{"formula": "orthorhombic Mn5Au6", "sg": "No. 71", "case": "under 16 GPa", "xc": "PBEsol+DMFT", "max. long-lived d moment (PM state) [μB]": 3.617, "maximum short-time (τ = 0) d-shell moment [μB]": 3.742}
{"formula": "orthorhombic ordered YFe4Si0.5Ge0.5", "sg": "No. 71", "xc": "PBEsol+DMFT", "max. long-lived d moment (PM state) [μB]": 1.628, "maximum short-time (τ = 0) d-shell moment [μB]": 2.260}
{"formula": "cubic MnAl (manganese aluminum)", "sg": "No. 221", "case": "under uniaxial strain of +1.5% in the [111] direction", "xc": "PBEsol+DMFT", "max. long-lived d moment (PM state) [μB]": 1.984, "maximum short-time (τ = 0) d-shell moment [μB]": 2.586, "mass enhancement factor": 4.366}
{"formula": "triclinic Pt3Mn3Fe", "sg": "No. 1", "xc": "PBEsol+DMFT", "max. long-lived d moment (PM state) [μB]": 3.615, "maximum short-time (τ = 0) d-shell moment [μB]": 3.767}